Relaxed structures from a DFT study of the reaction O-Sn(tBu)(NMe2)2* + H2O → O-Sn(tBu)(NMe2)(OH)* + HNMe2 (co-reactant's ligand exchange; following O-H* + Sn(tBu)(NMe2)3 → O-Sn(tBu)(NMe2)2* + HNMe2; the grafted Sn is bonded to one O of the surface) on hydroxylated rutile SnO2(110), with 4.7 terminal OH and 4.7 bridging OH per nm²

They can include metastable forms and reference structures, such as a clean host or a free molecule. Learned potentials proposed many of the starting structures, and made any amorphous part.

A slab (C6H39NO109Sn49), relaxed in r2SCAN+rVV10 with the first 90 atoms held:
204
Lattice="11.7086 0 0 4.0184 10.9974 0 0 0 32.5" pbc="T T F"
H 0.828 0.143 6.003
H 3.453 1.976 6.006
H 6.062 3.806 6
H 8.692 5.643 6.003
H 11.317 7.475 6.007
H 13.927 9.304 6.001
O 2.922 1.295 6.444
O 5.537 3.125 6.444
O 8.164 4.962 6.444
O 10.786 6.794 6.445
O 13.402 8.622 6.445
O 4.319 10.459 6.444
H 6.565 1.755 6.693
H 9.187 3.588 6.692
H 11.807 5.422 6.694
H 2.718 7.256 6.695
H 5.341 9.089 6.694
H 7.963 10.921 6.693
O 7.095 1.01 7.107
O 9.716 2.843 7.107
O 12.337 4.676 7.109
O 3.249 6.51 7.108
O 5.871 8.343 7.108
O 8.492 10.176 7.108
O 9.669 0.12 8.24
O 12.29 1.953 8.241
O 3.202 3.786 8.242
O 5.824 5.618 8.24
O 8.445 7.452 8.241
O 11.066 9.284 8.242
Sn 2.659 1.777 8.392
Sn 5.279 3.61 8.392
Sn 7.901 5.443 8.391
Sn 10.522 7.275 8.392
Sn 13.143 9.109 8.392
Sn 4.056 10.942 8.392
Sn 8.5 1.793 8.464
Sn 11.122 3.626 8.466
Sn 2.034 5.459 8.466
Sn 4.655 7.292 8.465
Sn 7.277 9.125 8.466
Sn 9.898 10.958 8.466
O 4.719 1.633 8.638
O 7.339 3.466 8.635
O 9.961 5.299 8.638
O 12.582 7.132 8.638
O 3.494 8.965 8.635
O 6.116 10.798 8.637
O 7.262 0.776 9.745
O 9.883 2.609 9.745
O 12.504 4.442 9.746
O 3.417 6.274 9.746
O 6.038 8.107 9.745
O 8.659 9.94 9.746
O 11.658 0.071 10.449
O 5.192 3.738 10.449
O 7.813 5.57 10.449
O 2.571 1.904 10.45
O 10.434 7.403 10.45
O 13.056 9.236 10.45
Sn 1.314 0.911 11.747
O 5.114 1.058 11.712
Sn 3.936 2.744 11.747
O 7.735 2.891 11.712
Sn 6.556 4.577 11.747
O 10.356 4.724 11.713
Sn 9.178 6.41 11.747
O 12.977 6.557 11.713
Sn 11.799 8.243 11.747
O 3.89 8.39 11.713
Sn 14.42 10.076 11.748
O 6.511 10.223 11.714
Sn 7.173 0.904 11.802
Sn 9.794 2.737 11.802
Sn 12.415 4.57 11.802
Sn 3.328 6.403 11.802
Sn 5.949 8.236 11.802
Sn 8.57 10.069 11.802
O 9.226 0.759 11.857
O 11.847 2.592 11.857
O 2.76 4.425 11.858
O 5.381 6.258 11.858
O 8.002 8.091 11.858
O 10.623 9.924 11.857
O 2.657 1.782 13.054
O 5.278 3.615 13.054
O 7.899 5.448 13.054
O 10.52 7.28 13.054
O 13.141 9.114 13.054
O 4.054 10.947 13.054
O 7.124 0.975 13.848
O 9.747 2.808 13.849
O 12.368 4.638 13.849
O 3.284 6.474 13.85
O 5.901 8.303 13.853
O 8.516 10.135 13.85
O 11.037 9.327 15.05
Sn 11.695 0.018 15.099
O 9.643 0.164 15.054
Sn 2.608 1.848 15.095
O 12.263 1.999 15.054
Sn 5.23 3.684 15.094
O 3.174 3.828 15.051
Sn 7.853 5.517 15.098
Sn 13.71 5.51 15.148
O 5.8 5.664 15.054
Sn 10.473 7.35 15.104
O 8.419 7.496 15.059
Sn 13.092 9.181 15.1
Sn 5.842 0.01 15.15
O 4.667 1.697 15.188
Sn 8.468 1.846 15.153
O 7.289 3.531 15.189
Sn 11.09 3.682 15.155
O 9.912 5.366 15.189
O 12.531 7.194 15.192
Sn 4.626 7.347 15.162
O 3.443 9.03 15.194
Sn 7.236 9.173 15.164
O 6.062 10.861 15.19
O 7.21 0.848 16.446
O 9.832 2.697 16.452
O 12.446 4.54 16.461
O 3.358 6.355 16.451
O 5.976 8.192 16.478
O 8.598 10.016 16.454
O 5.145 3.808 17.145
O 11.616 0.132 17.161
O 2.521 1.958 17.152
O 7.783 5.636 17.158
O 10.403 7.462 17.172
O 13.009 9.288 17.154
O 5.069 1.115 18.26
O 7.687 2.946 18.263
O 10.319 4.793 18.301
O 3.824 8.435 18.322
O 6.449 10.273 18.306
Sn 1.28 0.961 18.439
Sn 3.908 2.78 18.415
Sn 6.535 4.614 18.419
Sn 9.148 6.462 18.446
O 12.96 6.629 18.367
Sn 14.38 10.125 18.429
Sn 7.133 0.962 18.499
Sn 9.748 2.815 18.507
Sn 12.377 4.64 18.52
Sn 3.302 6.451 18.499
Sn 11.772 8.296 18.459
Sn 8.515 10.139 18.504
O 9.21 0.819 18.63
O 2.739 4.449 18.625
O 5.371 6.282 18.636
Sn 5.89 8.296 18.559
O 10.579 9.96 18.642
O 11.825 2.636 18.668
O 7.972 8.129 18.691
O 2.691 1.749 19.794
O 5.321 3.547 19.768
O 7.93 5.399 19.8
O 10.551 7.244 19.818
O 13.094 9.207 19.752
O 4.074 10.927 19.806
H 3.226 1.003 20.201
H 5.851 2.802 20.181
H 8.464 4.648 20.202
H 11.081 6.504 20.229
H 4.616 10.201 20.223
O 6.875 1.434 20.456
O 9.464 3.272 20.465
O 12.161 5.113 20.485
O 3.283 6.615 20.537
O 5.575 8.688 20.508
O 8.272 10.633 20.457
H 13.514 8.922 20.661
H 6.324 0.757 20.876
H 8.898 2.596 20.867
H 11.655 4.425 20.939
H 2.454 6.246 20.883
H 7.7 9.973 20.873
H 4.676 4.774 21.698
O 14.259 8.8 21.905
H 6.312 5.358 21.999
Sn 4.432 7.998 21.98
H 14.301 9.696 22.259
C 5.361 5.103 22.475
H 6.984 9.431 22.601
H 5.544 4.255 23.149
H 2.725 5.565 23.124
H 2.541 0.043 23.204
N 4.982 9.627 23.181
C 4.793 6.26 23.277
C 6.376 9.963 23.335
C 3.441 5.891 23.881
H 6.739 6.977 23.955
H 14.877 9.735 24.246
H 6.756 9.692 24.335
C 4.201 10.087 24.302
H 0.158 0.189 24.354
H 2.995 6.716 24.442
C 5.764 6.7 24.364
H 3.58 5.055 24.579
H 5.388 7.543 24.945
H 5.923 5.862 25.054
H 4.611 9.74 25.267

A slab (C6H39NO109Sn49), relaxed in r2SCAN+rVV10 with the first 90 atoms held:
204
Lattice="11.7086 0 0 4.0184 10.9974 0 0 0 32.5" pbc="T T F"
H 0.828 0.143 6.003
H 3.453 1.976 6.006
H 6.062 3.806 6
H 8.692 5.643 6.003
H 11.317 7.475 6.007
H 13.927 9.304 6.001
O 2.922 1.295 6.444
O 5.537 3.125 6.444
O 8.164 4.962 6.444
O 10.786 6.794 6.445
O 13.402 8.622 6.445
O 4.319 10.459 6.444
H 6.565 1.755 6.693
H 9.187 3.588 6.692
H 11.807 5.422 6.694
H 2.718 7.256 6.695
H 5.341 9.089 6.694
H 7.963 10.921 6.693
O 7.095 1.01 7.107
O 9.716 2.843 7.107
O 12.337 4.676 7.109
O 3.249 6.51 7.108
O 5.871 8.343 7.108
O 8.492 10.176 7.108
O 9.669 0.12 8.24
O 12.29 1.953 8.241
O 3.202 3.786 8.242
O 5.824 5.618 8.24
O 8.445 7.452 8.241
O 11.066 9.284 8.242
Sn 2.659 1.777 8.392
Sn 5.279 3.61 8.392
Sn 7.901 5.443 8.391
Sn 10.522 7.275 8.392
Sn 13.143 9.109 8.392
Sn 4.056 10.942 8.392
Sn 8.5 1.793 8.464
Sn 11.122 3.626 8.466
Sn 2.034 5.459 8.466
Sn 4.655 7.292 8.465
Sn 7.277 9.125 8.466
Sn 9.898 10.958 8.466
O 4.719 1.633 8.638
O 7.339 3.466 8.635
O 9.961 5.299 8.638
O 12.582 7.132 8.638
O 3.494 8.965 8.635
O 6.116 10.798 8.637
O 7.262 0.776 9.745
O 9.883 2.609 9.745
O 12.504 4.442 9.746
O 3.417 6.274 9.746
O 6.038 8.107 9.745
O 8.659 9.94 9.746
O 11.658 0.071 10.449
O 5.192 3.738 10.449
O 7.813 5.57 10.449
O 2.571 1.904 10.45
O 10.434 7.403 10.45
O 13.056 9.236 10.45
Sn 1.314 0.911 11.747
O 5.114 1.058 11.712
Sn 3.936 2.744 11.747
O 7.735 2.891 11.712
Sn 6.556 4.577 11.747
O 10.356 4.724 11.713
Sn 9.178 6.41 11.747
O 12.977 6.557 11.713
Sn 11.799 8.243 11.747
O 3.89 8.39 11.713
Sn 14.42 10.076 11.748
O 6.511 10.223 11.714
Sn 7.173 0.904 11.802
Sn 9.794 2.737 11.802
Sn 12.415 4.57 11.802
Sn 3.328 6.403 11.802
Sn 5.949 8.236 11.802
Sn 8.57 10.069 11.802
O 9.226 0.759 11.857
O 11.847 2.592 11.857
O 2.76 4.425 11.858
O 5.381 6.258 11.858
O 8.002 8.091 11.858
O 10.623 9.924 11.857
O 2.657 1.782 13.054
O 5.278 3.615 13.054
O 7.899 5.448 13.054
O 10.52 7.28 13.054
O 13.141 9.114 13.054
O 4.054 10.947 13.054
O 7.117 0.98 13.849
O 9.738 2.816 13.846
O 12.361 4.649 13.847
O 3.273 6.468 13.845
O 5.902 8.306 13.842
O 8.53 10.142 13.847
O 9.641 0.168 15.029
O 12.26 2 15.027
O 5.796 5.663 15.038
O 8.418 7.496 15.038
Sn 11.695 0.021 15.103
Sn 2.6 1.849 15.11
Sn 5.226 3.685 15.099
Sn 11.085 3.677 15.149
O 3.171 3.828 15.053
Sn 7.849 5.519 15.1
Sn 4.617 7.342 15.137
Sn 10.472 7.354 15.098
Sn 7.248 9.181 15.139
Sn 13.098 9.19 15.109
O 11.044 9.332 15.056
Sn 5.845 0.015 15.164
O 4.662 1.698 15.197
Sn 8.467 1.847 15.152
O 7.286 3.534 15.198
O 9.907 5.367 15.199
Sn 13.706 5.512 15.156
O 12.531 7.201 15.2
O 3.447 9.027 15.178
O 6.066 10.858 15.179
O 7.217 0.853 16.45
O 12.447 4.516 16.445
O 3.373 6.348 16.449
O 5.998 8.167 16.428
O 9.83 2.688 16.453
O 8.609 9.998 16.455
O 11.608 0.147 17.143
O 2.487 1.957 17.17
O 5.132 3.83 17.154
O 7.749 5.665 17.164
O 10.37 7.49 17.157
O 13.04 9.328 17.17
O 5.061 1.129 18.207
O 12.918 6.621 18.238
O 7.684 2.967 18.269
O 10.3 4.794 18.279
O 3.853 8.44 18.266
O 6.473 10.266 18.265
Sn 3.886 2.786 18.416
Sn 6.517 4.627 18.437
Sn 9.145 6.464 18.436
Sn 11.777 8.308 18.415
Sn 1.25 0.936 18.494
Sn 7.115 0.986 18.503
Sn 9.746 2.808 18.512
Sn 12.364 4.644 18.495
Sn 3.272 6.48 18.504
Sn 5.901 8.301 18.456
Sn 8.521 10.152 18.517
Sn 14.418 10.152 18.491
O 2.73 4.47 18.645
O 10.598 9.968 18.647
O 9.18 0.816 18.677
O 11.816 2.654 18.676
O 5.362 6.312 18.705
O 7.958 8.129 18.736
O 2.698 1.746 19.802
O 5.298 3.57 19.783
O 7.932 5.41 19.81
O 10.56 7.25 19.787
O 13.165 9.067 19.803
O 4.109 10.869 19.786
H 3.256 1.009 20.206
H 5.833 2.811 20.181
H 8.468 4.648 20.197
H 11.095 6.503 20.189
H 13.683 8.309 20.206
H 4.913 9.67 20.266
O 5.494 8.822 20.44
O 8.359 10.746 20.437
O 6.788 1.445 20.451
O 9.467 3.303 20.466
O 12.132 5.149 20.454
O 2.909 6.876 20.46
H 6.137 0.802 20.781
H 13.961 6.223 20.758
H 8.944 2.615 20.901
H 11.628 4.46 20.909
H 8.051 10.077 21.11
H 4.774 5.671 21.5
H 8.415 7.329 21.705
H 6.426 5.466 22.108
H 9.678 8.492 22.087
H 4.406 10.673 22.246
C 5.378 5.564 22.401
C 8.729 8.074 22.441
Sn 5.759 8.589 22.429
N 7.735 9.136 22.556
H 5.082 4.626 22.888
H 3.051 6.979 22.878
O 4.765 10.184 22.999
H 9.028 10.607 23.306
C 5.152 6.713 23.373
H 8.923 7.565 23.396
C 8.09 10.11 23.584
H 7.313 10.871 23.666
C 3.683 6.846 23.756
H 3.372 5.923 24.262
H 7.088 6.483 24.364
H 3.509 7.679 24.441
C 6.029 6.572 24.614
H 8.239 9.649 24.571
H 5.739 5.656 25.142
H 5.904 7.404 25.313
